hydroxylated (-111) face of monoclinic-phase ZrO2 bearing 4.5 bridging OH groups per square nanometer, surface Zr atom (bonded to 6 O, and to N of the adsorbate; 1.6 Å below the adsorbate-free surface's top heavy atom) beside intact adsorbed imidazole, adsorbed at an areal density of 0.75/nm² | HSE06 ΔSCF on r2SCAN+rVV10 geometries (remark: its lab check passed, but had no case like this; its calibration, in a metal, may not carry over; less sure for a transition metal in a compound) | core-level Zr 3d5/2 binding energy (from the vacuum level of the adsorbate-free surface, calibrated to one measured line): 185.84 eV
interstitial H in amorphous In-Sn oxide (In:Sn = 9:1), Fermi level at the conduction band minimum, against ½H2 | DFT-r2SCAN (remark: a learned potential made the glass; the activation energy is too high, to judge by measurements on In-Ga-Zn oxides) | standard deviation over samples of the lowest formation energy plus long-range migration barrier (charge +1): 0.13 eV
an N vacancy near the interface of Al2SiO5 on GaN(0001), 1.5 Å into the GaN from interface 1, the Ga face, (0001), of GaN against Al2SiO5 | DFT-r2SCAN (remark: one site in one model; shallow levels aren't counted; the defect moves or rebonds away from this site; includes a wider rearrangement of the stack) | stable charge with the Fermi level at the VBM of GaN: 3 e | stable charge with the Fermi level at the CBM of GaN: 1 e
CH3OH* → CH3* + OH* on Ir(211) precovered with 12.8 F atoms/nm², periodic surface cell of 1.09 square nanometres | optB88-vdW//rev-vdW-DF2 (remark: not checked against measurements; the layer rearranges into a higher form than its reference, and a lower one may exist) | reaction energy (each species adsorbed separately): 1.00 eV
tetragonal polymorph of ZrO2 (P42/nmc) with 6.25% of its cation sites taken by Mg and 12.5% by Ta, no applied stress, one SQS realization with cell contents Zr26Ta4Mg2O64 | r2SCAN+rVV10 (remark: not checked against measurements) | Hill bulk modulus: 189 GPa | Hill shear modulus: 67 GPa
beta-Ga2O3, S–Mg defect pair (S_O–Mg_Ga), global-minimum configuration found for each charge state | DFT-HSE06 (remark: the pair may not be bound; not checked against measurements) | change in formation energy at a hydrostatic volume change of -1.5% (charge -1, Fermi level at the valence band top): 236 meV | change in formation energy at a hydrostatic volume change of +1.5% (charge -1, Fermi level at the valence band top): -231 meV | change in formation energy at -2% biaxial strain in the (001) plane (charge -1, Fermi level at the valence band top): 283 meV | change in formation energy at +2% biaxial strain in the (001) plane (charge -1, Fermi level at the valence band top): -393 meV | change in formation energy at -1% strain under uniaxial stress along [100] (charge -1, Fermi level at the valence band top): 10 meV | change in formation energy at +1% strain under uniaxial stress along [100] (charge -1, Fermi level at the valence band top): -12 meV
hydroxylated monoclinic HfO2(001), with 7.6 bridging OH per nm², band of the Mo-O stretch of O bonded to Mo (one mode per cell) at the reacting site after the step O-H* + MoO2Cl2 → O-MoO2Cl* + HCl, 1.1 nm² cell | rev-vdW-DF2 (remark: not checked against measurements; the product may have lower forms) | infrared intensity (per cell, field normal to the surface): 69 km/mol
the reaction Hf(NH3)Cp2Cl* → Hf(NH2)Cp2Cl* + H* on Hf/N-terminated HfN(100) | RPBE//rev-vdW-DF2 (remark: this method puts whole depositions too far uphill) | reaction energy (each species adsorbed separately): -1.38 eV